DFT results

Compound  Space group  Case  Functional  Result
Mn$_{2}$FeGa  P4/mmm  -  DFT-PBEsol  E$_{form}$ 0.0 eV per atom
IrGe  P6$_{3}$/mmc  -  WC  R at 589 nm 64.76 %; n at 589 nm 1.907; absorption index k at 589 nm 3.632; n at 193 nm 2.022; absorption index k at 193 nm 2.659
VMoB$_{3}$  C2/m  (2,2) superlattice  SOGGA  electronic density of states near the Fermi level (within about 0.4 eV) 0.383 states/eV per atom
AgHgAl2O4  P-6m2  -  DFT-r2SCAN  E$_{form}$ -2.1 eV per atom